r2SCAN run on cubic BN, N vacancy complexed with a Mg dopant on a B site, in the q = 0 charge state (remark: the vacancy's electrons may be shared out unevenly) finished: B Bader charge averaged over 3 atoms located 2.0 Å from the center of the defect = 1.74 e, N Bader charge averaged over 3 atoms located 2.3 Å from the center of the defect = -2.23 e, N Bader charge averaged over 6 atoms located 2.6 Å from the center of the defect = -2.20 e, N Bader charge averaged over 2 atoms located 3.0 Å from the center of the defect = -2.22 e, Bader effective charge of an individual N atom at a distance of 3.1 Å from the defect center = -2.22 e, B Bader charge averaged over 3 atoms located 3.4 Å from the center of the defect = 2.21 e